LaSiBO₅ (P3₁21, no. 152) | r2SCAN | magnetization M: 0.00 μ_B/atom
GdZnSi₃ (Cmmm, no. 65) | r²SCAN+rVV10 | magnetization M: 0.00 μ_B/atom
hexagonal Laves phase zirconium dialuminide | r2SCAN | magnetization M: 0.00 μ_B/atom
Ta2S (C2/m) | r2SCAN | magnetization M: 0.00 μ_B/atom
BaB₂S₄ (Cc, no. 9) | r²SCAN+rVV10 | magnetization M: 0.00 μ_B/atom
Rb4OCl2 (I-42d) | r²SCAN+rVV10 | magnetization M: 0.00 μ_B/atom
pyrochlore La2Ti2O7 (Fd-3m) | r2SCAN | magnetization M: 0.00 μ_B/atom
Y₄SnTe₃ (Cmmm, no. 65) | LDA | magnetization M: 0.00 μ_B/atom
Er2Ir3Sn5 (Cmc21) | r2SCAN (remark: 4f moments left out) | magnetization M: 0.00 μ_B/atom
TlFeMo₂O₈ (P3̄, no. 147) | r²SCAN+U | magnetization M: 0.00 μ_B/atom
CuCd₂InS₄ (I4̄2m, no. 121) | PBEsol | magnetization M: 0.00 μ_B/atom
RbCaIBr₂ (P4mm, no. 99) | r²SCAN+rVV10 | magnetization M: 0.00 μ_B/atom